Simulation summary

| Compound | Space group | System | Method | Remark | Result |
|---|---|---|---|---|---|
| tetragonal ordered CsO$_4$I$_{0.5}$Br$_{0.5}$ | I-4m2, No. 119 | - | DFT (PBEsol) | without LO-TO splitting | highest Γ-point phonon frequency 868 cm-1 |
| tetragonal LaAuAs | I4$_1$md, No. 109 | - | HISS | - | calculated E$_g$ 0.00 eV |
| LaTiTaO6 | P-31c | - | DFT (r2SCAN) | without LO-TO splitting | highest Γ-point phonon frequency 756 cm-1 |
| tetragonal germanium diselenide (GeSe$_2$) | I4/mcm, No. 140 | using the PbSe$_2$ cell parameters | DFT (LDA) | - | mean density of states in a window of roughly ±0.2 eV centred on E$_F$ 0.137 states/eV per atom |
| Ba3Sc4O9 | R-3 | - | AM05 | doubtful: it includes the strain energy of another functional's geometry | enthalpy of formation -3.38 eV per atom |
| hexagonal MnAu$_5$ | P-62m, No. 189 | P = 6 GPa | DFT (r2SCAN) | - | dilatation ΔV/V -3.763 % |
| Tl2H2I3Br | Fmm2 | +0.5% biaxial strain in the (001) plane | SCAN+rVV10 | - | volume per atom 31.5 A^3/atom |
| trigonal ordered Al$_{0.25}$In$_{0.375}$Ga$_{0.375}$N | P3m1, No. 156 | - | DSH | - | calculated smallest direct gap 1.672 eV |